Crystal; Symmetry; Case; Theory; Remark; Nearest-neighbour distance d_NN of Fe (neighbour: O), charge +5 [angstrom]; Δr(Fe) from the lattice site, q = +5 [angstrom]; Nearest-neighbour distance d_NN of Fe (neighbour: O), charge +4 [angstrom]; Δr(Fe) from the lattice site, q = +4 [angstrom]; Nearest-neighbour distance d_NN of Fe (neighbour: O), charge 0 [angstrom]; Δr(Fe) from the lattice site, q = 0 [angstrom]
Aurivillius-phase SrBi2Ta2O9; Cmc21; Fe on Bi's site; hybrid DFT (HSE06); this charge state isn't settled; 1.72; 0.84; 1.78; 0.71; 1.86; 0.50